When monoclinic MoTiHf2C4 in No. 12 (-0.5% strain applied along the [010] axis) is calculated with DFT (PBEsol), the density of electronic states g(E) within roughly 0.2 eV on either side of the Fermi level is 0.343 states/eV per atom, the E_strain is 0.464 meV per atom and the longitudinal stress in uniaxial tension (+) or compression (−) is -2.392 GPa. We ran DFT (PBE) on orthorhombic Ga2InP2As in No. 44 and found that its bulk modulus is 65 GPa. When Mg7La in P4/mmm is calculated with SevenNet-l3i5 (machine-learned potential), the lowest zone-center optical phonon frequency (negative if imaginary) is 78.90 1/cm. When Al2InGaO6 in P-6m2 (at 6 GPa) is calculated with mBJ, the calculated band gap is 4.00 eV. When Al2PSb in P4/mmm (at 3 GPa) is calculated with DFT (PBE), the density of electronic states g(E) within roughly 0.2 eV on either side of the Fermi level is 0.506 states/eV per atom. We ran r2SCAN meta-GGA on orthorhombic NbTi2Ge6 in No. 21 and found that its density of electronic states g(E) within roughly 0.2 eV on either side of the Fermi level is 0.317 states/eV per atom. When rhombohedral AlFeBi2O6 in No. 148 is calculated with SevenNet-l3i5 (machine-learned potential), the atomic volume is 11.9 Å³/atom. When β-Ge3N4 in No. 176 is calculated with DFT (PBE), the atomic volume is 12.8 Å³/atom.